Computed values

Fe-Co-Ir-Cu compound Fe3Co2Ir2Cu in P4mm, 1:1 superlattice
functional: GGA-PBEsol
volume: 11.9 Å³/atom

Ta-Nb-In compound TaNb2In in P2/m, 1:1 superlattice
functional: r2SCAN+SOC
density of states within about 0.4 eV of the Fermi level: 0.661 states/eV per atom

PbSnSSe in Cm
functional: rev-vdW-DF2
volume: 26.7 Å³/atom

PtPdGe (platinum palladium germanide) in P4/nmm
functional: r2SCAN meta-GGA
volume: 15.9 Å³/atom

Ir-Rh-Sn compound Ir3Rh3Sn2 in R-3m, 1:1 superlattice
functional: r2SCAN meta-GGA
volume: 15.4 Å³/atom

Ta4Al3Si3 (tantalum aluminum silicide) in P2/m, 1:1 superlattice
functional: r2SCAN meta-GGA
mean distance from Al to its 12 nearest neighbours: 2.804 Å
mean distance from Si to its 12 nearest neighbours: 2.809 Å

Na2SrS2 in P-3m1
functional: PET-OMat-S (machine-learned potential)
elastic constant C44: 25.71 GPa
highest zone-centre vibration of the computed cell: 225.1 cm⁻¹
Poisson's ratio (Hill average): 0.241
longitudinal speed of sound in a polycrystal: 5.010 km/s
transverse speed of sound in a polycrystal: 2.927 km/s
elastic Debye temperature: 330.0 K

BaS3 (barium sulfide) in Aea2
functional: r2SCAN meta-GGA
formation energy: -1.27 eV/atom

ordered Zr0.5Ti0.5TaCo in Cmme, 2:2 superlattice
functional: MACE-MPA-0 (machine-learned potential)
bulk modulus: 175 GPa

ordered Sn0.5Ge0.5SiC in I-4m2, 1:1 superlattice
functional: LAK
calculated band gap: 0.00 eV

Ti-Rh compound Ti2Rh in C2/m
functional: TM
remark: doubtful: it includes the strain energy of another functional's geometry
formation energy: -0.48 eV/atom

Sr-Pb compound SrPb2 in P-3m1
functional: GGA-PBEsol
bulk modulus: 34 GPa

SbAs5 in Cm
functional: RPA@r2SCAN
remark: doubtful: it includes the strain energy of another functional's geometry
formation energy: 0.03 eV/atom

ordered MgCd2Al0.5Ga0.5 in C2/m, 2:2 superlattice
functional: PET-OMAD-S (machine-learned potential)
formation energy: -0.03 eV/atom

LaCuSi in P63/mmc
functional: MACE-MPA-0 (machine-learned potential)
shear modulus (Hill average): 31.72 GPa
Young's modulus (Hill average): 81.62 GPa
elastic constant C11: 116.9 GPa
elastic constant C12: 38.21 GPa
elastic constant C13: 47.36 GPa
elastic constant C33: 80.10 GPa

Li-Mg-Ir-Sn compound LiMgIr4Sn4 in P2_1/m, 2:2 superlattice
functional: r2SCAN meta-GGA
density: 11.44 g/cm³
mean distance to the nearest neighbour: 2.668 Å
lattice constant a: 8.825 Å
lattice constant b: 4.315 Å
lattice constant c: 9.722 Å
β of the conventional cell: 90.05 °

ordered Hg0.75Zn0.25S0.5Te0.5 in P3m1
functional: Stillinger-Weber (force field)
volume: 27.7 Å³/atom

Mn4Fe in I4/m
functional: r2SCAN meta-GGA
remark: doubtful: it includes the strain energy of another functional's geometry
formation energy: 0.42 eV/atom

Sr3CaCuAgSb2 in Pm, 2:2 superlattice
functional: r2SCAN meta-GGA
formation energy: -0.71 eV/atom

Sc2VPO8 in P2/c, 2:2 superlattice
functional: CHGNet 0.3.0 (machine-learned potential)
volume: 11.4 Å³/atom

BaPbTi2S6 (barium lead titanium sulfide) in P4/mmm, 2:2 superlattice
functional: GGA-PBEsol
density of states within about 0.4 eV of the Fermi level: 0.275 states/eV per atom

Ba2Sr2Pt2AuZn in P-6m2, 2:2 superlattice
functional: BLYP
remark: doubtful: it includes the strain energy of another functional's geometry
formation energy: -0.74 eV/atom

Cu3Ti-type Cu3Sn
functional: r2SCAN meta-GGA
formation energy: 0.03 eV/atom
expt.: formation enthalpy -32.8 kJ/mol (orthorhombic Cu3Ti type)

In-Sn compound InSn in P-3m1, 4:4 superlattice
functional: HSE06 hybrid DFT
calculated band gap: 0.00 eV
expt.: InSn (phase not stated): band gap 0 eV (a metal, no gap)